Simulation summary

r2SCAN run on amorphous InGaZnO4 of low density (5.24 g/cm³), Zn atom (bonded to 4 O; 3.34 Å from the defect) at interstitial H (charge -1; as H on metal; nearest metals In at 1.8 Å, In at 1.9 Å, Zn at 2.8 Å, Zn at 3.0 Å and Zn at 3.3 Å) (remark: not checked against measurements; a learned potential made the glass; usually not the lowest form at this charge; includes a lasting rearrangement of the glass; without the cell's charged background, about 0.2 eV higher per unit of positive charge; with the core hole its sign may differ) finished: initial-state Zn 1s core-level binding energy shift relative to the Zn average in the defect-free film = -0.48 eV, initial-state ΔBE(Zn 1s) vs. the same atom without the defect = -0.41 eV